Sc<sub>2</sub>SeS in R-3m; GGA-PBEsol; compression modulus 98 GPa
half-Heusler HfRhAs; mBEEF; E<sub>form</sub> -1.13 eV atom⁻¹
VIr<sub>2</sub>Ni<sub>2</sub> intermetallic in C2/m; PET-OMat-S (machine-learned potential); lowest zone-centre optic mode frequency (negative when imaginary) 118.5 cm^-1
LiAgIn<sub>2</sub>SeS<sub>3</sub> in P1; r²SCAN; CBM effective mass 0.21 m_0
Sn<sub>3</sub>SSe<sub>3</sub>Te<sub>2</sub> in P3m1, in the Zr<sub>3</sub>SSe<sub>3</sub>Te<sub>2</sub> lattice; HSE06+D3(BJ); electronic DOS in a window of about ±0.2 eV centered on the Fermi energy 0.170 states/eV per atom
NiAgIn<sub>4</sub> intermetallic in P4/mmm; SevenNet-0 (machine-learned potential); C44 12.44 GPa; Poisson's ratio (Voigt–Reuss–Hill average) 0.392; polycrystalline longitudinal elastic wave velocity v<sub>l</sub> 3.188 km s⁻¹; S-wave velocity of the polycrystalline material 1.345 km s⁻¹; Debye temperature derived from elastic moduli 160.3 K
hexagonal Mg<sub>3</sub>BN<sub>3</sub>, (11-20)-plane biaxial strain: -0.5%; HSE; relative change in the (11-20) interplanar spacing 0.447 %
10H-SiC in P3m1, +1% uniaxial strain parallel to [0001]; r²SCAN; lowest zone-centre optic mode frequency (negative when imaginary) 93.41 cm^-1; direction-averaged optical dielectric constant 6.639; n<sub>∞</sub> (orientational average) 2.577; refractive index difference n<sub>e</sub> − n<sub>o</sub> 0.059 [measured: unstrained SiC (hexagonal (synthetic moissanite), P63mc): size of the birefringence 0.043 (single crystal, at 589 nm); unstrained SiC (phase not stated): refractive index 2.654; unstrained SiC (α): electronic permittivity 6.7 (from n squared)]
La<sub>2</sub>PdCuAl<sub>4</sub> intermetallic in Amm2; GGA-PBEsol; computed band-gap energy 0.00 eV
CdSn3O4 in Amm2; r²SCAN+rVV10 (remark: without LO-TO splitting); top zone-centre optical mode 537 cm^-1
Ag<sub>2</sub>S<sub>3</sub>Mo<sub>3</sub>O<sub>16</sub> in C2; GGA-PBEsol (remark: doubtful); orientationally averaged effective hole mass (harmonic average) 4.143 m_0
titanium palladium telluride TiPdTe<sub>4</sub> in P-3m1; GGA-PBEsol (remark: without LO-TO splitting); top zone-centre optical mode 263 cm^-1